DFT results

RuOF4 + HF → Ru(OH)F5 (addition, gas phase); transition-state theory with Eckart tunneling on PW6B95-D3(BJ)//ωB97X-D3(BJ) (remark: not checked against measurements; spin-contaminated; needs a change of spin, so may be far slower; another path, which needs no crossing of spins, may set the rate; may be far slower at low pressure); common logarithm of the limiting high-pressure second-order rate constant in cm³/(molecule·s) at 100 °C via the triplet pathway -29.8; common logarithm of the limiting high-pressure second-order rate constant in cm³/(molecule·s) at 200 °C via the triplet pathway -26.0; common logarithm of the limiting high-pressure second-order rate constant in cm³/(molecule·s) at 300 °C via the triplet pathway -23.6; common logarithm of the limiting high-pressure second-order rate constant in cm³/(molecule·s) at 400 °C via the triplet pathway -21.8